First-principles data

According to r²SCAN, YGaGe₂ (space group #123) has a formation energy of -0.44 eV per atom. According to optPBE-vdW, BaSrAu₂P₂ (space group #25) (2/2 SL) (remark: doubtful: it includes the strain energy of another functional's geometry) has a formation energy of -0.88 eV per atom. At the BEEF-vdW level, ZrTaSiGe₃ (space group #25) (2/2 SL) (remark: doubtful: it includes the strain energy of another functional's geometry) shows a formation energy of -0.22 eV per atom. At the PBEsol level, In₄HgSeS₂ (space group #10) shows a formation energy of -0.34 eV per atom.